Computed values

triclinic Ca4HfSi4O14·5H2O in P1 by r²SCAN+rVV10 -> formation energy per atom -2.4 eV/atom